According to r²SCAN, orthorhombic yttrium palladium germanide Y2PdGe [Amm2, No. 38] has a density of electronic states g(E) within roughly 0.2 eV on either side of the Fermi level of 0.431 states/eV per atom and an avg. Fermi velocity v_F of 3.799 10⁵ m/s. At the GGA-PBEsol level, the neutral point defect Ti_Al in tetragonal Ti-Ag-Al compound TiAgAl2 [P4/mmm, No. 123] (pure-element reservoirs, 32-atom supercell) shows a formation energy of 0.5 eV.